With mBEEF, we obtain for the (11-20) surface plane of Pb₃CdSnS₅ (space group R3m) (8.2 Å film) an electron affinity of 3.23 eV.
With HSE06, we obtain for PtPd₃Te₈ (space group P-3m1) a density of states within about 0.4 eV of the Fermi level of 0.366 states/eV per atom.
With r²SCAN, we obtain for a chlorine-for-sulfur substitution (site 1 of 4) in YInGeS₄ (space group P2₁) (1 in 16) a net spin moment of the cell of 1 μB and a largest spin moment on one atom of 0.224 μB.
Calculations on MgLaCuZn (space group F-43m) with r²SCAN yield a density of states within about 0.4 eV of the Fermi level of 0.530 states/eV per atom.
With AM05, we obtain for a cadmium-for-silver substitution in TiAg₂ (space group P6/mmm) (1 in 18) a density of states within about 0.4 eV of the Fermi level of 0.783 states/eV per atom.
Calculations on In₃Ga₃Se₅Te (space group P3m1) with GW (G₀W₀@r2SCAN) yield a theoretical widest gap near the Fermi level of 1.332 eV and a theoretical gap between filled and empty levels of 1.332 eV.
Calculations on TiPtAuCu (space group I-4m2) with EAM (force field) yield a volume of 15.1 Å³ per atom.
With r²SCAN, we obtain for a chlorine-for-tellurium substitution (site 3 of 8) in MgCd₇Te₈ (space group Cm) (1 in 24) a substitution energy of 0.52 eV.
With MACE-MPA-0 (machine-learned potential), we obtain for Fe₂Pd₈Au (space group C2/m) a shear modulus (Hill average) of 54.07 GPa, a Young's modulus (Hill average) of 145.4 GPa, a Poisson's ratio (Hill average) of 0.344, a longitudinal speed of sound in a polycrystal of 4.445 km/s, a transverse speed of sound in a polycrystal of 2.167 km/s and an elastic Debye temperature of 292.5 K.
With r2SCAN+D3(BJ), we obtain for AsSeCl (space group C2/m) a volume of 24.6 Å³ per atom.
With r²SCAN, we obtain for the (110) surface plane of ZrCoNiZn (space group F-43m) (6.3 Å film) a work function of 4.15 eV.
Calculations on FePd₂Ni₅ (space group I4/mmm) with PBEsol+DMFT yield a largest lasting moment of a d shell in the paramagnet of 2.628 μB and a largest instantaneous moment of a d shell of 2.824 μB.
With MS-PBEl, we obtain for the (110) surface plane of Ag₃Cu₂ (space group P4mm) (8.1 Å film) (remark: doubtful: it includes the strain energy of another functional's geometry) a surface energy of 1.07 J/m².
With r2SCAN+D3(BJ), we obtain for the (100) surface plane of Cs₂IrFCl₅ (space group I4mm) (3.6 Å film) a largest spin moment on one atom of 0.546 μB.
With DD-r2SCANH, we obtain for neutral lithium at an interstitial site in FeAsO₄ (space group P-1) (36-atom cell) a theoretical widest gap near the Fermi level of 1.896 eV, a theoretical gap between filled and empty levels of 0.733 eV, a net spin moment of the cell of 1 μB and a largest spin moment on one atom of 4.150 μB.
With GGA-PBEsol, we obtain for a tungsten-for-cobalt substitution in Co₃Si (space group P6₃/mmc) (1 in 18) a substitution energy of 0.59 eV.
Calculations on a gold-for-zinc substitution (next to 2 Ag, 2 Ti and 8 Zn) in TiAgZn₆ (space group P4/mmm) (1 in 24) with HSE06 yield a substitution energy of -0.48 eV.
Calculations on NaMnSi2O6 (space group C2/c) with PBEsol+DMFT yield a largest lasting moment of a d shell in the paramagnet of 3.907 μB and a largest instantaneous moment of a d shell of 3.979 μB.
With r²SCAN, we obtain for P substituting for Si (next to 1 Al and 6 Mn) in Mn3Al2Si3 (space group P-1) (1 in 12) (remark: doubtful: the cells may be in different spin or electronic states, so their differences needn't come from the stated change) a density of states within about 0.4 eV of the Fermi level of 0.346 states/eV per atom, a spin polarisation near the Fermi level of -60.42 % and a largest spin moment on one atom of 2.323 μB.
Calculations on YLuSi₂ (space group Pm) with r²SCAN yield a density of states within about 0.4 eV of the Fermi level of 0.460 states/eV per atom, a shear modulus (Hill average) of 72.00 GPa, a Young's modulus (Hill average) of 173.2 GPa, an energy of mixing from YSi and LuSi in the Cmcm structure of 10.22 meV/atom, a Poisson's ratio (Hill average) of 0.203 and a longitudinal speed of sound in a polycrystal of 5.499 km/s.
Calculations on a (010)-oriented film of ScHfAu₄ (about 9 Å thick ({100} on the underlying tetragonal axes), with Hg for the outermost Au) with r²SCAN yield a work function of 4.09 eV.
Calculations on the (010) surface of In3As2Sb (space group Cmc21) (11.4 Å film) with HSE06 (remark: doubtful: it includes the strain energy of another functional's geometry) yield a surface energy of 0.44 J/m².
With HSE06, we obtain for the (010) surface plane of TaNbMo₂ (space group Cmm2) (11.4 Å film) a work function of 4.69 eV.
Calculations on the (11-20) surface plane of AuGaS₂ (space group R-3m) (5.4 Å film) with optB88-vdW (remark: doubtful: it includes the strain energy of another functional's geometry) yield a surface energy of 0.55 J/m².